optB86b-vdW on r2SCAN geometries run on Ti₃SiC₂ (P6₃/mmc), substitutional Fe impurity at the C site (remark: not checked against measurements) finished: defect formation energy of dissolved Fe, carbon chemical potential from diamond, Fe from its bulk = 4.76 eV
PBEsol on r2SCAN geometries run on Ta₄N₅ (I4/m), substitutional Ru impurity at the N site, lowest-energy inequivalent site (remark: not checked against measurements) finished: heat of solution of ruthenium (references: bulk Ru, N₂) = 4.25 eV
RPBE on r2SCAN geometries run on Pd₂Si (P6̄2m), interstitial Na (remark: not checked against measurements) finished: solution energy of Na relative to bulk Na = 1.10 eV
PBEsol on r2SCAN geometries run on HfB2 (P6/mmm), interstitial Na (remark: not checked against measurements; may not be converged with the cell's size) finished: solution energy of Na relative to bulk Na = 12.56 eV
r2SCAN run on AuAl₂ (Fm3̄m), substitutional Zr impurity at the Al site (remark: not checked against measurements) finished: solution energy of Zr relative to bulk Zr and bulk Al = 0.61 eV
RPBE on r2SCAN geometries run on Ga atom inserted into amorphous Ru₈₀P₂₀, initially placed in the largest voids and relaxed, averaged over sites (remark: not checked against measurements; a learned potential made the glass) finished: solution energy relative to bulk Ga = 0.14 eV, insertion energy at the transition state of the easiest hop, with respect to bulk Ga = 1.11 eV
PBEsol on r2SCAN geometries run on NiSi2 (Fm-3m), Nb on Ni's site, rich limits set by the pure elements or spontaneous vacancies, ignoring other compounds (remark: not checked against measurements) finished: dissolution energy of Nb from bulk Nb (Ni-rich) = 2.85 eV, dissolution energy of Nb from bulk Nb (Si-rich) = 1.50 eV
PBEsol on r2SCAN geometries run on WC (P-6m2), Sb on W's site, rich limits set by the pure elements or spontaneous vacancies, ignoring other compounds (remark: not checked against measurements) finished: dissolution energy of Sb from bulk Sb (W-rich) = 6.19 eV, dissolution energy of Sb from bulk Sb (C-rich) = 5.70 eV
optB86b-vdW on r2SCAN geometries run on ZrB2 (P6/mmm), Pd on Zr's site, rich limits set by the pure elements or spontaneous vacancies, ignoring other compounds (remark: not checked against measurements; may not be converged with the cell's size) finished: dissolution energy of Pd from bulk Pd (Zr-rich) = 5.01 eV, dissolution energy of Pd from bulk Pd (B-rich) = 1.85 eV
r2SCAN run on Ru (P6₃/mmc), interstitial S, energetically favored site, sulfur surrounded by 6 Ru, supplied by H₂S decomposition giving off H₂ (remark: not checked against measurements; the small cell strains the interstitial, raising its energy) finished: energy of solution ΔE_sol (ZPE not included) = 4.19 eV, dissolution energy including zero-point vibrational energy = 4.14 eV
optB86b-vdW on r2SCAN geometries run on ZrN (Fm3̄m), interstitial Ge (remark: not checked against measurements; it pushes an atom of N off its site) finished: solution energy of Ge relative to bulk Ge = 8.12 eV
PBEsol on rescaled r2SCAN geometries run on Hf (P63/mmc), F trapped at a vacancy, F next to 3 Hf, including the vacancy's formation, F taken from F2 gas (remark: not checked against measurements) finished: energy of solution ΔE_sol (ZPE not included) = -1.79 eV, zero-point-corrected dissolution energy (zero-point term from r²SCAN) = -1.78 eV